First-principles data

* Ni3Si (trinickel silicide) in Pm-3m, #221, vacancy-assisted Ge migration, Ge_Ni + V_Ni start, lowest-energy pair with Ge on the Si site, rich limits from the elemental phases or spontaneous vacancy formation, competing phases ignored: r2SCAN meta-GGA (remark: this method missed its lab check; an upper bound; diffusion in real samples may be far faster) activation energy of diffusion with equilibrium vacancies, Ni-rich 2.38 eV, activation energy of diffusion with equilibrium vacancies, Si-rich 1.80 eV
* interstitial H in amorphous In-Ga-Zn oxide (In:Ga:Zn = 5:1:3), Fermi level at the conduction band minimum, against ½H2: HSE06 (relaxed in HSE06) (remark: a learned potential made the glass; the activation energy is too high, to judge by measurements) std. dev. over samples of the combined lowest formation energy and long-range migration barrier, charge +1 0.08 eV
* a-In-Zn-O (cation ratio In:Zn = 5:1), O atom (bonded to 4 In; 2.74 Å from the defect) at an O vacancy holding two H (charge +2; as one H on metal and a hydroxyl; the missing O was bonded to 2 In and 1 Zn; nearest metals Zn at 1.8 Å, In at 2.2 Å, In at 2.5 Å, In at 3.4 Å and In at 3.4 Å): r2SCAN meta-GGA (remark: not checked against measurements; a learned potential made the glass; without the cell's charged background, about 0.2 eV higher per unit of positive charge; with the core hole its sign may differ) initial-state ΔBE(O 1s) vs. the O mean in the defect-free film 0.31 eV, initial-state O 1s core-level shift (CLS) from the same atom's binding energy in the pristine structure 0.25 eV
* amorphous In-Ga-Zn oxide (In:Ga:Zn = 2:3:1), O atom (bonded to 1 In, 2 Ga and 1 Zn; 3.10 Å from the defect) at interstitial H (charge -1; as a hydroxyl; nearest metals Ga at 2.6 Å, Ga at 2.6 Å, Ga at 2.8 Å, Ga at 3.4 Å and Zn at 3.4 Å): HSE06 on r2SCAN geometries (remark: such values missed their lab check; a learned potential made the glass; it may ionize in a larger cell; metals trap two of the electrons, and in HSE06 such forms are almost never as stable as charge +1) ¹⁷O C_Q -2.34 MHz
* wurtzite gallium mononitride in P63mc, #186, Ca_{Ga}–B_{Ga}, lowest formation energy configuration for each q: r2SCAN meta-GGA (remark: not checked against measurements) Ω_rel for q = -1 with EF at the valence-band maximum 2.1 Å^3, charge-state -1 relaxation volume, Fermi level pinned to the conduction band edge -3.7 Å^3, biaxial strain coefficient of the formation energy ((001) plane, tensile strain positive) in charge state -1, Fermi energy at the valence-band maximum -113 meV/%, dE_f/dε for uniaxial stress ∥ [100] (ε > 0 in tension, q = -1, EF = E_VBM, min. over orientations) -85 meV/%, maximum strain derivative of the defect formation energy over orientations, uniaxial tension along [100], charge state -1, Fermi level at the VBM 57 meV/%
* the reaction Cu(dmap)2* → Cu(CH3N(CH3)CH2C(CH3)O)(dmap)* + H* on Al-terminated θ-CuAl2(001) precovered with 5.5 C2H5 per nm², 1.83 nm² cell, dmap: 1-dimethylamino-2-propoxide: RPBE//rev-vdW-DF2 (remark: the surface itself rearranges; the layer rearranges into a higher form than its reference, and a lower one may exist; the clean surface was searched harder than the layer) change in transition-state energy from the clean surface, with both energies relative to the gas 6.54 eV
* aqueous cleavage of the Si-Si bond of SiF3-SiH2CH3 (a cluster model of carbon-doped silicon) by water, microsolvated by 3 additional waters, in pure water, associative channel: PBE0-D3(BJ)/SMD//B3LYP-D4 (remark: this method missed its lab check; a structure keeps a stray imaginary mode) Gibbs energy ΔG of the post-reactive complex relative to the reactants at infinite separation (25 °C) -75.4 kJ mol⁻¹
* NiAl (nickel monoaluminide) in Pm-3m, #221, random distribution of Ta on the Al sublattice, 24% of Al sites or 11.8 defects per 100 total sites, initial magnetic moments parallel: LDA on PBEsol geometries average local moment magnitude 0.00 μ_B, largest local magnetic moment magnitude 0.00 μ_B
* m-zirconium oxide, point defect Tc_{Zr}, charge -1, spin 1, about C1 symmetry, nucleus: O with 3 Zr at 2.13 to 2.25 Å and 1 Tc at 2.22 Å, 2.22 Å from the atom with the most spin: PBEsol on HSE06 geometries isotropic hyperfine parameter a for ¹⁷O -5.68 MHz, A_dip(¹⁷O) (A∥ = A_iso + 2A_dip) -2.08 MHz, ¹⁷O quadrupole coupling constant -1.79 MHz, atomic spin population (Voronoi partitioning) 0.032 electrons
* interstitial Al diffusion along the (11-21) twin boundary in WC-type TaN: GGA-PBEsol (remark: not checked against measurements; some host atoms leave their sites in the lowest form; may depend on the cell's width) migration barrier Em, [1-100] direction 2.80 eV, lowest-direction migration energy relative to bulk 0.13 eV, migration barrier in the easiest direction minus the bulk's, plus the segregation energy -5.78 eV
* monoclinic hafnium dioxide, Cu_{i}–Sc_{Hf}, spin magnetic moments of 1 and 0 μB in charge states +1 and 0, respectively: HSE06 hybrid DFT (remark: such values missed their lab check) Franck–Condon energy EFC in final charge state +1, from the ground-state geometry of initial charge state 0 1.68 eV, Huang–Rhys factor S for relaxation in charge state +1 from the geometry of charge state 0 65, effective mode energy in charge state +1, one-dimensional +1/0 configuration coordinate 23 meV, Franck–Condon energy EFC in final charge state 0, from the ground-state geometry of initial charge state +1 1.40 eV, Huang–Rhys factor S for relaxation in charge state 0 from the geometry of charge state +1 61, effective mode energy in charge state 0, one-dimensional +1/0 configuration coordinate 19 meV
* the reaction (CH3)2NNH2* → N(CH3)2* + NH2* on Ir(111) precovered with 2.9 PF3 per nm², 1.03 nm² cell: harmonic transition-state theory on RPBE//rev-vdW-DF2 (remark: may be too fast, as any rise to the separated fragments isn't counted) 200 °C forward rate constant, log10(k/s⁻¹) 11.2, 300 °C forward rate constant, log10(k/s⁻¹) 11.6, 400 °C forward rate constant, log10(k/s⁻¹) 11.8
* gaseous CuO(hfac), hfac: hexafluoroacetylacetonate: ωB97X-D3(BJ) permanent dipole moment 1.32 D
* WC in P-6m2, free-standing 1.28 nm thick (0001) film, 9 atomic layers, both faces W-terminated, with 6.8 N atoms/nm² adsorbed in an ordered layer on the top face: PBEsol + non-self-consistent spin-orbit coupling on rescaled r2SCAN geometries N(EF) per atom of the conductor 0.297 states/(eV atom)
* diamond cubic elemental silicon, Na_{i}–C_{Si}, spin magnetic moments of 1 and 0 μB in charge states 0 and -1, respectively: DD-r2SCAN (remark: one charge is never the lowest (negative U); the pair isn't bound at some charges) offset ΔQ of the potential energy curve minima for charge states 0 and -1 3.15 amu^½ Å, maximum atomic displacement between charge states 0 and -1 0.46 Å
* reconstructed OH-terminated amorphous Al2O3 surface with 3.6 HCl/nm² added, recoil ejection of Cl from the surface, kick along the outward normal to the Cl atom, which has no covalent bonds to the surface and is outermost, 1.11 nm² cell at 0 K: r2SCAN meta-GGA (remark: a learned potential made the glass) Cl-H distance at its nearest contact with the surface (before the kick) 1.91 Å, net atomic charge from Bader analysis of the Cl atom about to be kicked -0.72 e